rhombohedral ZrNI (R-3m) was studied in optB86b-vdW, where its formation enthalpy equals -1.53 eV/atom.
Within r2SCAN+rVV10, hexagonal Sc4SbTe3 (P63/mmc) is found to have a formation enthalpy of -1.33 eV/atom.
Ba2Si3O8 (P21/c) was studied in r2SCAN+rVV10, where its formation enthalpy equals -3.24 eV/atom. In the lab, it shows a formation enthalpy of -1000.2 kcal/mol (298 K).
Within DFT (r2SCAN), tetragonal Sc-Co-Al compound Sc4Co3Al16 (P4/mmm) is found to have a formation enthalpy of -0.47 eV/atom.
Within r2SCAN+rVV10, tetragonal LiAlTe2 (lithium aluminum telluride) (I-42d) is found to have a formation enthalpy of -0.83 eV/atom.
hexagonal La2Si3O9 (P63/m) was studied in PBE0, where its formation enthalpy equals -3.25 eV/atom.
Within DFT (r2SCAN), orthorhombic Sr2LaO3 (strontium lanthanum oxide) (Immm) is found to have a formation enthalpy of -2.94 eV/atom.
Within DFT (r2SCAN), eta-Mo3Fe3N (Fd-3m) is found to have a formation enthalpy of -0.14 eV/atom.
orthorhombic Li-Sr-In compound LiSr3In (Cmcm) was studied in r2SCAN+rVV10, where its formation enthalpy equals -0.25 eV/atom.
Within r2SCAN+U, tetragonal MgMn3Cr8O16 (magnesium manganese chromium oxide) (P-4m2) is found to have a formation enthalpy of -2.41 eV/atom.
NiHf2N2 (I4/mmm) was studied in DFT (r2SCAN), where its formation enthalpy equals -1.59 eV/atom.
1:2 ordered perovskite Ba3CoTa2O9 was studied in r2SCAN+U, where its formation enthalpy equals -3.15 eV/atom.
chalcopyrite ZnSnP2 (I-42d) was studied in hybrid DFT (HSE06), where its formation enthalpy equals -0.26 eV/atom. Measurements on it find a formation enthalpy of -86.6 kJ/mol.
orthorhombic Bi2Ga2Al2O9 (bismuth gallium aluminum oxide) (Pbam) was studied in r2SCAN+U, where its formation enthalpy equals -2.33 eV/atom.
SrCd2Sb2 (P-3m1) was studied in r2SCAN+rVV10, where its formation enthalpy equals -0.64 eV/atom.
rhombohedral Tl3MnO6 (thallium manganese oxide) (R-3) was studied in DFT (r2SCAN), where its formation enthalpy equals -1.09 eV/atom.
Within r2SCAN+rVV10, Na2PdH2 (I4/mmm) is found to have a formation enthalpy of -0.30 eV/atom.
Within DFT (r2SCAN), monoclinic Lu2WO6 (lutetium tungsten oxide) (P2/c) is found to have a formation enthalpy of -3.28 eV/atom.
Within r2SCANh, orthorhombic Ho3GaO6 (holmium gallium oxide) (Cmc21) is found to have a formation enthalpy of -3.52 eV/atom.
orthorhombic BiScS3 (bismuth scandium sulfide) (Pnma) was studied in rev-vdW-DF2, where its formation enthalpy equals -1.21 eV/atom.
tetragonal Pd-Cu compound Pd6Cu7 (I4/mmm) was studied in DFT (r2SCAN), where its formation enthalpy equals -0.12 eV/atom.
InNb3O9 (Pc) was studied in r2SCAN+rVV10, where its formation enthalpy equals -2.67 eV/atom.
rhombohedral ScCrO3 (scandium chromium oxide) (R3c) was studied in r2SCAN+U, where its formation enthalpy equals -3.13 eV/atom.
Within r2SCAN+U, MgCrTi(PO4)3 (R3c) is found to have a formation enthalpy of -2.74 eV/atom.